Al1 Ni2 Pd1 (P4/mmm) / v2-sregTM / net moment: 0.2 μB/atom
Cr1 F6 Ni1 (R-3) / DFT (PBEsol) / net moment: 0.0 μB/atom